{"compound": "Ta4Ir5", "space_group": "I4/mmm", "method": "r2SCAN", "formation energy [eV/atom]": -0.64}
{"compound": "beta′-MoO₃", "space_group": "P2₁/c", "system": "temperature: 300", "method": "HSE06", "lattice thermal conductivity along c at 300 K by the Boltzmann equation in HSE06 [W/(m K)]": 3.71}
{"compound": "ZnTa2O6", "space_group": "Imm2", "method": "r2SCAN+rVV10", "magnetic moment [μB/atom]": 0.00}
{"compound": "GaCdAsS", "space_group": "R3m", "method": "HSE06", "magnetic moment [μB/atom]": 0.00}
{"compound": "ZnSrB₂O₅", "space_group": "C2", "method": "phonons at Γ and the response to a field (r2SCAN)", "static permittivity, as AMSET was given it": 7.9, "polar phonon's effective energy [meV]": 45}
{"compound": "Zr₂BiO₂", "space_group": "I4/mmm", "method": "r2SCAN", "volume [Å³/atom]": 16.3}
{"compound": "CrBa₃O₅", "space_group": "I4/mcm", "method": "r2SCAN+U", "bulk modulus [GPa]": 78}
{"compound": "wurtzite ZnSe", "method": "r2SCAN+rVV10", "density [g/cm³]": 5.34, "energy above competing phases [meV/atom]": -490, "cohesive energy [eV/atom]": 3.02, "observed": "density = 5.26 g/cm³ (wurtzite, 300 K); ZnSe (F-43m): cohesive energy = 2.58 eV per atom (printed per chemical bond, four bonds per atom pair)"}
{"compound": "MoRu2", "space_group": "Cmcm", "method": "r2SCAN", "volume [Å³/atom]": 14.2}
{"compound": "TlLaF4", "space_group": "Pnma", "method": "HSE06", "theoretical band gap [eV]": 4.91}
{"compound": "Zr4CN", "space_group": "Imma", "system": "(001) surface", "method": "PBEsol", "surface energy [J/m2]": 1.85}
{"compound": "Sn₂Cs₂O₃", "space_group": "Pnma", "method": "r2SCAN+rVV10", "free path beyond which half of the heat is carried at 300 K by the Boltzmann equation in r2SCAN [nm]": 20.0, "share of the heat-carrying phonons' scattering that is by four-phonon collisions at 300 K by the Boltzmann equation in r2SCAN [%]": 9.5}